Ge6 Tc7 Zr4 [Im3̄m, No. 229] by r²SCAN → magnetic moment per atom 0.0 μB per atom
Be1 Cd1 Se3 Zn1 [C222₁, No. 20] by DD-r2SCANH with spin-orbit coupling → theoretical E_gap 3.0 eV
CoSbS3 [Pnma] by r²SCAN → magnetic moment per atom 0.0 μB per atom
MgPd2Zn2 [P-3m1] by HSE06 → ΔHf -0.5 eV per atom
SiAs2O7 [P21] by r²SCAN → incompressibility 82 GPa
La6 Nb1 O12 [R3̄, No. 148] by PBEsol → magnetic moment per atom 0.1 μB per atom
Si9O4N6 [P21] by r²SCAN → G-modulus 84 GPa, Young modulus 203 GPa
Ag2 Cl8 Sn2 Sr1 [Pnn2, No. 34] by r2SCAN+rVV10, without spin-orbit coupling, at 300 K → electron density-of-states effective mass 2.26 m_e, DOS effective mass md* for holes 7.16 m_e
As7 Ba1 Cu4 N1 O32 Sr7 [Pm, No. 6] by r2SCAN+U → incompressibility 65 GPa
Zr2N2Te [I4/mmm], (001) surface by r2SCAN+rVV10 → work function 4.8 eV
Ag1 Te5 [Cmcm, No. 63] by r2SCAN+D4 → magnetic moment per atom 0.0 μB per atom
La3 O7 V1 [P6₃, No. 173], Ca_La defect by r2SCAN, against HSE06's band edges → defect acceptor level above the valence band edge 1.08 eV, min(ET − EV, EC − ET) for the deepest defect level 1.08 eV
otavite (CdCO3) [R-3c] by the study of doping limits (r2SCAN, against HSE06's band edges) → E_pin(p-type) − E_VBM 0.39 eV, n-type doping limit below the conduction band minimum 0.51 eV
In5 Se4 Te4 [P2/m, No. 10] by r2SCAN+rVV10 → ΔHf -0.5 eV per atom
Al2 P2 S1 Zn1 [P3m1, No. 156] by r²SCAN → ΔHf -0.8 eV per atom
Ga2S3 [Imm2] by r2SCAN+rVV10 → self-trapping energy for holes 0.18 eV, position of the hole polaron level relative to the valence band edge 0.80 eV